[PBEsol] Y2GeSiO7 (No. 8): atomic volume = 13.5 A^3/atom
[r²SCAN] TaWNi6 (P-6m2): heat of formation = -0.16 eV/atom
[PBEsol] GaAlNSb (No. 160): atomic volume = 18.3 A^3/atom
[PBE] Al2SbP (No. 115): density = 3.407 g/cc, mean nearest-neighbour distance = 2.494 Å, a = 4.140 Å, lattice parameter c = 5.879 Å, mean distance between the phosphorus site and the 4 closest atoms = 2.445 Å
[PBE] scandium bismuth iron oxide ScBi2FeO6 (No. 146): magnetization M = 0.50 μ_B/atom
[r²SCAN] magnesium zinc telluride MgZn2Te3 (No. 156), (11-20)-plane biaxial strain: +0.8%: a = 4.411 Å, lattice parameter c = 21.89 Å, density = 4.878 g/cc, mean nearest-neighbour distance = 2.680 Å, shortest center-to-vertex distance in the Mg coordination polyhedron = 2.748 Å, longest Mg bond length in the first coordination shell = 2.820 Å
[PBEsol] TiSiO4 (No. 164), under 8 GPa pressure: reciprocal of the direction-averaged inverse hole effective mass = 1.074 m_e
[PW91] scandium aluminum oxide ScAlO3 (No. 221): heat of formation = -2.96 eV/atom
[r²SCAN] SnGeS3Se (No. 46): density = 4.485 g/cc, mean nearest-neighbour distance = 2.477 Å, a = 7.541 Å, unit-cell edge length b = 10.21 Å, lattice parameter c = 7.050 Å, mean distance between the germanium site and the 6 closest atoms = 2.463 Å
[PBE+D3(BJ)] manganese lead fluoride MnPbF6 (No. 123), in the unit cell of HgPbF6: mean nearest-neighbour distance = 2.045 Å, mean distance between the manganese site and the 6 closest atoms = 2.060 Å
[MACE-MPA-0+D3(BJ) (machine-learned potential)] hafnium tin sulfide HfSn3S8 (No. 12): heat of formation = -0.82 eV/atom
[rev-vdW-DF2] ZrMoTe4 (P-6m2), +3% biaxial strain in the (0001) plane (remark: doubtful): electronic density of states near the Fermi level (within about 0.2 eV) = 0.281 states/eV per atom